Calculated properties

Calculations on the bond-breaking step (CH3)2NNH2* → CH3N(CH2)NH2* + H* on oxygen-precovered ruthenium (0001), 9.8 O nm⁻² (cell cross-section 1.02 nm^2) with RPBE//rev-vdW-DF2 (remark: any barrier to entering the layer is left out) yield a transition-state level on the energy profile, with the gas-phase reactant as zero of 0.64 eV.

With r²SCAN+rVV10//rev-vdW-DF2, we obtain for the reaction NH3* → NH2* + H* on Mo(110) precovered with 2.3 (EtCp) per nm² (1.75 nm² cell) (remark: the same calculation in rev-vdW-DF2 missed its lab check on clean surfaces' barriers; any barrier to entering the layer is left out) a transition-state level on the energy profile, with the gas-phase reactant as zero of -0.02 eV.

With rev-vdW-DF2, we obtain for O$_{2}$ dissociation (O$_{2}$* → 2 O*) on Rh(111) with 9.9 preadsorbed CO per nm² (cell cross-section 1.01 nm^2) (remark: this method missed its lab check on clean surfaces' barriers; any barrier to entering the layer is left out) a transition-state level on the energy profile, with the gas-phase reactant as zero of -0.86 eV.

With rev-vdW-DF2, we obtain for CH$_{3}$CH(CH$_{3}$)OH* → CH$_{3}$CH(CH$_{3}$)O* + H* on Ir(111) already carrying 2.9 × 10¹⁴ PF$_{3}$/cm² (cell cross-section 1.03 nm^2) (remark: this method missed its lab check on clean surfaces' barriers; any barrier to entering the layer is left out) a transition-state level on the energy profile, with the gas-phase reactant as zero of -0.20 eV.